Calculated properties

## Zn4Se3Te (Pmm2), +3.6% shear strain between [100] and [001]
r2SCAN+rVV10 results
lowest zone-centre optic mode frequency (negative when imaginary): 52.53 cm⁻¹

## Zn3HgW2O8 (P1), -2.4% uniaxial strain along [001]
DFT-PBEsol results
lowest zone-centre optic mode frequency (negative when imaginary): 34.97 cm⁻¹
average high-frequency dielectric constant: 7.385
orientationally averaged refractive index in the long-wavelength limit: 2.717

## Ta₂Nb₃Ge (R-3m, rhombohedral)
MACE-MPA-0 (machine-learned potential) results
lowest zone-centre optic mode frequency (negative when imaginary): 70.91 cm⁻¹

## Ta2SiGe (Cmmm)
PET-OMat-S (machine-learned potential) results
lowest zone-centre optic mode frequency (negative when imaginary): -92.15 cm⁻¹

## Sc₄Sb₂AsTe (Cmmm, orthorhombic), cell parameters taken from Sc₄Bi₂AsTe
DFT-HSE06 results
lowest zone-centre optic mode frequency (negative when imaginary): 73.18 cm⁻¹

## TiPtCu₄ (F-43m, cubic), [110]–[001] shear strain: +4.5%
DFT-PBEsol results
lowest zone-centre optic mode frequency (negative when imaginary): 67.02 cm⁻¹

## beta-MoGe₂
PET-MAD-S 1.6 (machine-learned potential) results
lowest zone-centre optic mode frequency (negative when imaginary): 182.3 cm⁻¹

## TlF (P4/nmm), at 1.5 GPa
vdW-DF3-opt2 results
lowest zone-centre optic mode frequency (negative when imaginary): 39.22 cm⁻¹

## NaAlO2 (I-42d), on the lattice of NaGaO2
DFT-PBEsol results
lowest zone-centre optic mode frequency (negative when imaginary): 106.2 cm⁻¹
average high-frequency dielectric constant: 2.698
orientationally averaged refractive index in the long-wavelength limit: 1.643
birefringence (ne − no): 0.022
lab value: unstrained NaAlO2 (Pna21): refractive index = 1.566 (at 589 nm)

## HfNbN₂ (P6₃/mmc, hexagonal)
DFT-PBEsol results
lowest zone-centre optic mode frequency (negative when imaginary): 86.58 cm⁻¹
phonon-limited in-plane resistivity ρab at 300 K: 60.36 μΩ cm
c-axis electron-phonon resistivity at 300 K: 31.94 μΩ cm
electron-phonon coupling constant λ: 1.299
mean free path of electrons at 300 K: 2.177 nm

## HfAg₅ (P-62m, hexagonal)
DFT-PBEsol results
lowest zone-centre optic mode frequency (negative when imaginary): 69.48 cm⁻¹
phonon-limited in-plane resistivity ρab at 300 K: 20.19 μΩ cm
c-axis electron-phonon resistivity at 300 K: 19.66 μΩ cm
electron-phonon coupling constant λ: 0.394
mean free path of electrons at 300 K: 7.001 nm

## ZnIr₂Ga (Fm-3m, cubic), cell parameters taken from ZnCo₂Ga
DFT-PBEsol results
lowest zone-centre optic mode frequency (negative when imaginary): 208.6 cm⁻¹

## RbCdAsF₆ (P312, trigonal)
DFT-r2SCAN results
lowest zone-centre optic mode frequency (negative when imaginary): -111.4 cm⁻¹
average high-frequency dielectric constant: 2.261
orientationally averaged refractive index in the long-wavelength limit: 1.504
birefringence (ne − no): -0.114

## SrCaS₄ (P2/c, monoclinic)
DFT-PBEsol results
lowest zone-centre optic mode frequency (negative when imaginary): 44.29 cm⁻¹
average high-frequency dielectric constant: 6.165
orientationally averaged refractive index in the long-wavelength limit: 2.483

## Cd₂HgZn₃S₆ (P3m1, trigonal), biaxial ε∥ = +2%, (10-10) plane
DFT-r2SCAN results
lowest zone-centre optic mode frequency (negative when imaginary): 23.93 cm⁻¹

## CaLa₂PtO (P4/mmm, tetragonal)
SevenNet-l3i5 (machine-learned potential) results
lowest zone-centre optic mode frequency (negative when imaginary): -33.63 cm⁻¹

## K₃RbBeAs₂ (R3m, rhombohedral)
r2SCAN+D3(BJ)-ATM results
lowest zone-centre optic mode frequency (negative when imaginary): 40.45 cm⁻¹
average high-frequency dielectric constant: 4.217
orientationally averaged refractive index in the long-wavelength limit: 2.054

## NbRuMo₄ (Cmmm, orthorhombic)
DFT-PBEsol results
lowest zone-centre optic mode frequency (negative when imaginary): 127.6 cm⁻¹
electron-phonon coupling constant λ: 0.813
mean free path of electrons at 300 K: 3.780 nm

## Sn₃Ge₈Si (P3m1, trigonal)
DFT (LDA) results
lowest zone-centre optic mode frequency (negative when imaginary): 34.28 cm⁻¹

## B₃PAsSb (P3m1, trigonal)
PET-MAD-S 1.6 (machine-learned potential) results
lowest zone-centre optic mode frequency (negative when imaginary): 103.9 cm⁻¹
mean κ_lat (T = 300 K): 159.5 W/(m·K)
κL perpendicular to c at 300 K: 195.6 W/(m·K)
phonon thermal conductivity along the c-axis at 300 K: 87.26 W/(m·K)
lattice thermal conductivity (κxx + κyy + κzz)/3 at 300 K with one isotope per element: 178.9 W/(m·K)

## beta-cristobalite SiO₂ (I-42d, tetragonal)
PET-OMat-S+D3(BJ) (machine-learned potential) results
lowest zone-centre optic mode frequency (negative when imaginary): 154.2 cm⁻¹

## PdNiGe (P4/nmm, tetragonal)
AM05 results
lowest zone-centre optic mode frequency (negative when imaginary): 101.2 cm⁻¹

## Pd₈Te (I4/mmm, tetragonal), uniaxial strain ∥ [001]: -2%
PET-OMat-S (machine-learned potential) results
lowest zone-centre optic mode frequency (negative when imaginary): 68.76 cm⁻¹

## rhombohedral GeTe
HISS+SOC results
lowest zone-centre optic mode frequency (negative when imaginary): 121.8 cm⁻¹